The (001) surface plane of SiS$_2$ (Pa$\bar{3}$, No. 205) (5.7 Å thick film) was studied in PW91 (remark: doubtful: the cells may differ in a second way, such as a distortion that only some of them made, so their differences needn't come from the stated change), where its VBM depth below vacuum equals 6.26 eV.

A 2D slab of Ge$_2$Sb$_4$Se$_3$Te$_5$ (Cm, No. 8) (2 monolayers) was studied in DFT-r2SCAN (remark: doubtful), where its VBM depth below vacuum equals 5.88 eV.

The (11$\bar{2}$0) surface plane of CuPt-ordered AlGaAs$_2$ (R3m, No. 160) (10.0 Å thick film) was studied in rSCAN, where its VBM depth below vacuum equals 5.46 eV.

The (010) surface of Ta2O5 (Cmmm) (6.5 Å film) was studied in DFT-PBEsol, where its VBM depth below vacuum equals 5.65 eV.

The (11-20) surface of TiSiC2 (P63mc) (6.4 Å film) was studied in RPBE, where its VBM depth below vacuum equals 3.74 eV.

Within PW91, the (100) surface of BPS4 (I-4) (13.2 Å film) is found to have a VBM depth below vacuum of 5.63 eV.

Within DFT-PBEsol, the (11$\bar{2}$0) surface plane of AlYN$_2$ (R$\bar{3}$m, No. 166) (8.0 Å thick film) is found to have a VBM depth below vacuum of 3.17 eV.

The (100) surface plane of Pb$_3$S$_2$Se (C2/m, No. 12) (12.9 Å thick film) was studied in DFT-PBE, where its VBM depth below vacuum equals 4.60 eV.

Within DFT-PBEsol, the (11$\bar{2}$0) surface plane of Al$_4$InP$_2$As$_3$ (R3m, No. 160) (4.0 Å thick film) is found to have a VBM depth below vacuum of 5.69 eV.

Within HSE06@PBE, the (100) surface plane of t-HfO$_2$ (9.0 Å thick film) is found to have a VBM depth below vacuum of 6.22 eV.

A 2D slab of 1T-PtSe$_2$ (P$\bar{3}$m1, No. 164) (1-layer-thick film) was studied in rVV10, where its VBM depth below vacuum equals 5.79 eV.

Neutral antisite S on the Pt sublattice (S$_\text{Pt}$) in a sheet of PtS$_2$ (36 atoms per supercell) was studied in DFT-HSE06, where its VBM depth below vacuum equals 6.10 eV.